DFT results

When a Ge atom (bonded to 2 Ge at 2.46 Å and 1 Si at 2.46 Å; 2.0 Å from the defect's centre; 6.5 Å into the Si0.5Ge0.5 from the interface) at a Ge vacancy (charge -1; spin moment 1 μB; 7.8 Å into the Si0.5Ge0.5 from the interface) in a stack of heteroepitaxial Si0.5Ge0.5 on Si(001) constrained to the substrate's in-plane lattice constant is calculated with HSE06 ΔSCF (remark: atoms' shifts narrowly missed their lab check; one small model of the interface; the mean of any spin-split line), the core-level Ge 2p binding-energy shift (relative to the mean line inside the Si0.5Ge0.5 without the defect) is -0.76 eV.
We ran r2SCAN ΔSCF on substitutional antimony next to substitutional boron (SbGe–BGe) in diamond-cubic germanium (at the measured lattice, charge 0, atom: Ge with 3 Ge at 2.44 to 2.46 Å and 1 Sb at 2.65 Å, 2.6 Å from the defect) (remark: such values missed their lab check; one k-point can split like atoms by about 0.3 eV) and found that its core-level Ge 2p binding-energy shift (relative to the perfect crystal) is 0.18 eV, its initial-state part of the Ge 2p shift (relative to the perfect crystal) is 0.20 eV and its final-state (screening) part of the Ge 2p shift (relative to the perfect crystal) is -0.02 eV.